Computed values

With r²SCAN+SOC, we obtain for Sc4ZnPt7 [Imm2] (middle pair) (remark: doubtful: it includes the strain energy of another functional's geometry) an energy of the pair relative to the two isolated defects of 0.530 eV. With DFT-HSE06, we obtain for PbIn9Ag2 [P1] (middle pair) (remark: doubtful: it includes the strain energy of another functional's geometry) an energy of the pair relative to the two isolated defects of -0.105 eV.